Calculations on a vacant As site near the interface of Al₂O₃ with As-terminated GaAs(001) (6.5 Å into the GaAs from interface 1, the upper As-terminated (001) face of GaAs against Al2O3, at a site bonded to 4 Ga) with HSE06 (remark: one site in one model; the defect moves or rebonds away from this site; not converged with the cell's size; this method missed its lab check; includes rebonding) yield a ΔQ (-1/-3) of 14.8 amu^½ Å.
Calculations on Lu on Hf's site next to a vacancy of O in monoclinic HfO2 (P21/c) (on the O site with 3 Hf neighbours at a mean 2.08 Å, net spin 1 μB at charge 0 and 0 μB at charge -1) with HSE06 yield a ΔQ (0/-1) of 3.02 amu^½ Å and a largest shift in atomic position between the relaxed 0 and -1 charge states of 0.13 Å.
With HSE06, we obtain for a complex of a substitutional Au impurity and a substitutional Ga impurity in diamond cubic silicon (net magnetization 2 μB (q = 0), 1 μB (q = -1)) (remark: the spin is unsure) a ΔQ (0/-1) of 2.40 amu^½ Å and a largest shift in atomic position between the relaxed 0 and -1 charge states of 0.12 Å.
Calculations on an O-site vacancy in α-beryllium oxide (net magnetization 1 μB (q = -1), 0 μB (q = -2)) with r²SCAN (remark: one charge is never the lowest (negative U)) yield a ΔQ (-1/-2) of 3.30 amu^½ Å and a largest shift in atomic position between the relaxed -1 and -2 charge states of 0.58 Å.
Calculations on Ni incorporated on the Ti sublattice in rutile titanium dioxide (P4₂/mnm, tetragonal) (net magnetization 0 μB (q = 0), 1 μB (q = -1)) with r²SCAN (remark: the same atoms are lower as another defect; the spin is unsure; depends on the cell's size) yield a ΔQ (0/-1) of 2.18 amu^½ Å and a largest shift in atomic position between the relaxed 0 and -1 charge states of 0.13 Å.
With HISS, we obtain for P incorporated on the O sublattice in β-gallium oxide (at the O site with 3 Ga neighbors (average distance 1.91 Å), spin moment 0 μB in the +3 charge state and 1 μB in the +2 charge state, with the +3 charge state in a metastable structure) (remark: it has rearranged away from the named sites; one charge is never the lowest (negative U)) a ΔQ (+3/+2) of 5.85 amu^½ Å and a largest shift in atomic position between the relaxed +3 and +2 charge states of 0.64 Å.
Calculations on Ti on Al's site next to interstitial H in wurtzite AlN (P63mc) (net spin 0 μB at charge 0 and 1 μB at charge -1) with HISS yield a ΔQ (0/-1) of 0.89 amu^½ Å and a largest shift in atomic position between the relaxed 0 and -1 charge states of 0.09 Å.
Calculations on Rh incorporated on the Ti sublattice in tetragonal strontium titanate (I4/mcm, tetragonal) (net magnetization 2 μB (q = +1), 1 μB (q = 0)) with HSE06 (remark: depends on the cell's size; may include a distortion of the host itself) yield a ΔQ (+1/0) of 1.76 amu^½ Å and a largest shift in atomic position between the relaxed +1 and 0 charge states of 0.10 Å.
With r²SCAN, we obtain for Ni incorporated on the La sublattice in hexagonal lanthanum oxide (P-3m1, trigonal) (net magnetization 3 μB (q = 0), 2 μB (q = -1)) a ΔQ (0/-1) of 2.24 amu^½ Å and a largest shift in atomic position between the relaxed 0 and -1 charge states of 0.19 Å.
Calculations on a complex of Cd incorporated on the Ga sublattice and a Ga-site vacancy in wurtzite gallium nitride (net magnetization 3 μB (q = -1), 2 μB (q = -2)) with r²SCAN (remark: the spin is unsure; the pair isn't bound at some charges) yield a ΔQ (-1/-2) of 1.35 amu^½ Å and a largest shift in atomic position between the relaxed -1 and -2 charge states of 0.08 Å.